DFT results

Ca3BiTaO7 (I4mm, tetragonal), at 2 GPa / vdW-DF-C09 / atomic volume: 15.3 A^3/atom
GeS (Cmcm, orthorhombic) / HSE06@PBE / computed VBM–CBM gap: 0.85 eV [experimental value: GeS (orthorhombic, Pnma): band gap 1.65 eV (direct)]
PbGe5 (C2/m, monoclinic), +3% uniaxial strain along [100] / WC / atomic volume: 26.5 A^3/atom
Nb3V3Sn2 (R32, rhombohedral), -0.8% biaxial strain in the (0001) plane / WC / atomic volume: 16.7 A^3/atom